Computed values

Calculations on Nb2VSb [P42/mmc, tetragonal] with DFT (r2SCAN) yield a heat of formation of -0.27 eV/atom.
With DFT (r2SCAN), we obtain for Sr3GaRhO6 [R-3c] an EFG V_zz (Sr) of 6.23 ×10²¹ V/m², a η_Q(Sr) of 0.33, a size of the Sr NMR quadrupolar coupling C_Q of 46.0 MHz, a position of the highest-frequency peak in the strontium NQR spectrum of 7.59 MHz, an EFG V_zz (Ga) of -3.99 ×10²¹ V/m² and a η_Q(Ga) of 0.00.
With r2SCAN+U+rVV10, we obtain for C12H20CoN2O12 [P-1, triclinic] a volume of 8.6 Å³/atom.
With DFT (r2SCAN), we obtain for ZnGaAl [I4mm, tetragonal] a C_abs/V of a small sphere in water (400–700 nm) of 2.8 μm²/μm³ and a C_abs/V of a small sphere in water (700–1350 nm) of 1.1 μm²/μm³.
Calculations on Rb2KInBr4 [P2/m, monoclinic] with r2SCAN+rVV10 yield an energy separation between the two highest valence bands of 1.48 eV.
Calculations on La2Pd2Sn [Immm, orthorhombic] with DFT (r2SCAN) yield a resistivity–mean free path product along the worst axis of 47.2 ×10⁻¹⁶ Ω m².
Calculations on Sr2CaSn2 [P4/mbm] with DFT (r2SCAN) yield a modulus of rigidity of 25.2 GPa, an elastic modulus (E) of 60.5 GPa, a Poisson's ratio σ of 0.20, a calculated density of 4.25 g/cm³, a modulus of hydrostatic compression of 33.6 GPa and a universal anisotropy of 0.34.
With r2SCAN+U, we obtain for CsMn3O6 [C2/m, monoclinic] a hole effective mass along a of 2.6 m_0 and a m_h* (∥ b) of 31 m_0.
With r2SCAN+rVV10, we obtain for AuSe6Cl2 [P-1, triclinic] a hole effective mass along a direction 13° from [10−1] of 2.4 m_0, a hole effective mass along a direction 16° from [1−11] of 2.5 m_0 and a hole effective mass along a direction 25° from [111] of 21 m_0.
Calculations on CaMg2Zn2Ga2 [R-3m, rhombohedral] with DFT (r2SCAN) (remark: metallic, and in good metals electrons carry most of the heat) yield a bulk modulus divided by modulus of rigidity of 1.22, a longitudinal elastic wave velocity (v_l) of 5.16 km/s, a v_t of 3.23 km/s, a Debye sound velocity v_D of 3.56 km/s, a Debye temperature (Θ_D) of 390 K and an amorphous limit of the lattice thermal conductivity of 0.88 W/m-K.
With r2SCAN+U, we obtain for BaCo2Sn4O11 [C2/c, monoclinic] a mean Bader charge on barium atoms of 1.64 e, a mean Bader charge on cobalt atoms of 1.38 e, a mean Bader charge on tin atoms of 2.54 e and a mean Bader charge on oxygen atoms of -1.32 e.
Calculations on La6Te3SeS2 [C2/m, monoclinic] with r2SCAN+rVV10 yield a single-crystal elastic constant C11 of 112 GPa, a single-crystal elastic constant C12 of 40.5 GPa, a single-crystal elastic constant C13 of 54.3 GPa, a single-crystal elastic constant C22 of 113 GPa, a single-crystal elastic constant C23 of 54.4 GPa and a single-crystal elastic constant C33 of 101 GPa.